First-principles data

formula, space group, case, method, remark, result
Sc on Hf's site near the interface of monoclinic HfO2(001) on amorphous SiO2, -, "1.1 Å from interface 2 on the m-HfO2 side, 7-fold O-coordinated site", DFT-r2SCAN, one site in one model; a metastable level in HSE06; involves a charge at which the stack's own anions bond to each other; the same calculation in HSE06 missed its lab check, defect level (+1/0) measured from the valence band edge of monoclinic HfO2 0.25 eV
Hf(CH2) adsorbed on the Si-terminated HfSi(210) surface (b < c < a), -, -, r2SCAN+rVV10//rev-vdW-DF2, the same calculation in rev-vdW-DF2 missed its lab check, "formation energy, ΔE_form, using solid Hf, CH4 gas and H2 gas as references 1.82 eV"
monoclinic hafnium(IV) oxide, -, "complex formed by a Zr dopant on a Hf site and a W dopant on a Hf site (Zr_Hf–W_Hf), charge 0, spin 1, about C1 symmetry, nucleus: W with 7 O at 2.02 to 2.20 Å, part of the defect and with the most spin", DFT-HSE06, "transition-metal guests' couplings missed their lab check; much of the isotropic part may be the PAW potential's error; the PAW potential made test molecules' isotropic parts too large; the orbital term is left out, and may be large; the isotropic part lacks core polarization; in a test radical the isotropic part was over 25% off the all-electron value", isotropic hyperfine parameter a for ¹⁸³W -179 MHz
rutile titanium(IV) oxide, -, "Ru dopant on a Ti site (Ru_Ti), N↑ − N↓ equivalent to 1 μB at q = -1 and 0 μB at q = -2", DFT-HSE06, depends on the cell's size; the host also self-traps holes; such values missed their lab check, free-to-bound emission linewidth at 0 K (hole capture in charge state -2) 0.44 eV
"cubic MgO (100) slab model (rock salt, Fm-3m, 7 cation layers, no substrate)", -, "3×3 cell with bare faces: 1 Ba substituted for Mg, 79 Å² cell, dopant layer = outermost cation layer", one-shot HSE06 on r2SCAN+rVV10 orbitals and geometries, not checked against measurements, solution energy (taking up rock-salt BaO and giving off rock-salt MgO) -0.034 eV per Ba
bare Ru(0001), -, "ordered monolayer of the sulfonic acid C10H5F17O3S (R-SO3H → RSO3* + ½ H2, R = 1H,1H,2H,2H-perfluorodecyl), 2.27 molecules per nm², 1 per cell", rev-vdW-DF2, not checked against measurements, reaction energy per molecule relative to the uncoated surface and gas-phase molecules (negative = favorable) -2.23 eV; area-normalised energy of reaction between the uncoated substrate and the vapour (negative when exothermic) -5.1 eV/nm²; work function of the bare surface 5.34 eV
OsAl, "Pm-3m, No. 221", "anti-site disordering, chemical long-range order 0.00 (1 ordered, 0 random), spin-polarized from a ferromagnetic start", DFT-PBEsol, "run without spin, though such a defect may be magnetic; the lattice partly rebuilt itself on relaxing; a cell changed shape, which a film might not allow; relaxed without spin", Fermi-level DOS per atom 0.59 states/(eV atom); energy per atom relative to the perfect crystal 0.230 eV atom⁻¹
CO* on Mo(321) at a CO precoverage of 9.0 nm⁻², -, in-plane cell area 1.11 nm², r2SCAN+rVV10//rev-vdW-DF2, the same calculation in rev-vdW-DF2 missed its lab check on clean surfaces; the surface itself rearranges; the layer rearranges into a lower form than its reference; the search may have missed a lower arrangement of the layer, E_ads (negative if bound) -1.29 eV; adsorption energy relative to that on the clean surface (positive = destabilized) 1.13 eV